Simulation summary

Sr3BiV3O12 [C2/m] by r²SCAN -> calculated E_g 3.39 eV
Sr2TiIrO6 [Fm-3m] by HSE06 -> calculated E_g 0.00 eV
Na3Zn2PtO6 [C2/m] by HSE06 -> calculated E_g 0.00 eV
B₂SnTa₅ [#140] by r²SCAN -> calculated E_g 0.00 eV
FeI₄Zn [#82] by HSE06 -> calculated E_g 3.19 eV
F₆InSbV [#143] by HSE06 -> calculated E_g 2.69 eV
RbMnIBr2 [P21/m] by r²SCAN+U+rVV10 -> calculated E_g 3.96 eV
Ag2BeBr4 [I-42m] by HSE06 -> calculated E_g 3.72 eV
As₂CoNaNi [#119] by HSE06 -> calculated E_g 0.00 eV
Au₂Ba₆Ni [#58] by r²SCAN -> calculated E_g 0.00 eV
Br₆CrKMg [#163] by r²SCAN+U+rVV10 -> calculated E_g 2.35 eV
CsF₅K₂Pd [#127] by HSE06 -> calculated E_g 4.66 eV
CoFeF6 [P-1] by GW (G0W0@r²SCAN) -> calculated E_g 2.77 eV
As₂NbO₈Tl [#164] by HSE06 -> calculated E_g 3.85 eV
Ba₃CF₇O₃Sc [#63] by HSE06 -> calculated E_g 7.15 eV
Cl₂KRb [#166] by r²SCAN+rVV10 -> calculated E_g 5.64 eV